According to r2SCAN with the gap of HSE06, with independent particles, Ba6Ga2HIN6 in Pm, monoclinic has a film's extinction coefficient k at 193 nm of 0.96 and a film's refractive index n at 193 nm of 1.94. At the r2SCAN+rVV10 with the gap of HSE06, with independent particles level, silver thiophosphate in Pmn2_1, orthorhombic shows a film's extinction coefficient k at 193 nm of 1.35 and a film's refractive index n at 193 nm of 2.29. At the r2SCAN with the gap of HSE06, with independent particles level, Au2O8Pd5 in P2_1/c, monoclinic shows a film's extinction coefficient k at 193 nm of 1.34 and a film's refractive index n at 193 nm of 2.28. At the r2SCAN, with independent particles level, Ta3B2C in Cmmm shows a film's extinction coefficient k at 193 nm of 2.10 and a film's refractive index n at 193 nm of 2.18.